Computed values

Task: estimate the r²SCAN result for grain boundary diffusion of H along the Σ3(112)[1$\bar{1}$0] symmetric tilt boundary of fcc Ir (remark: this method missed its lab check).
Answer: activation energy for migration of interstitial H along [1$\bar{1}$0] 0.16 eV and activation energy for migration of interstitial H along [11$\bar{1}$] 0.78 eV

Task: estimate the PBEsol result for H diffusion along the Σ5 (001) twist grain boundary in fcc Rh (remark: the same calculation in r2SCAN missed its lab check).
Answer: activation energy for migration of interstitial H along [310] 0.28 eV and activation energy for migration of interstitial H along [$\bar{1}$30] 0.28 eV

Q: What does PBEsol give for H bulk diffusion in W (bcc) (remark: the same calculation in r2SCAN missed its lab check)?
A: The E$_{mig}$ (interstitial H) is 0.21 eV.

Task: estimate the PBEsol result for hydrogen interfacial diffusion at the coincidence-lattice interface of Mo(110) against Ta-terminated WC-type TaN(0001) (matched at 15:14 surface cells, rotated by 0.4°, TaN strained by 1.4% and -0.7%) (remark: the same calculation in r2SCAN missed its lab check; an idealized interface).
Answer: activation energy for migration of interstitial H along [$\bar{1}$11] 0.76 eV and activation energy for migration of interstitial H along [1$\bar{1}$2] 0.76 eV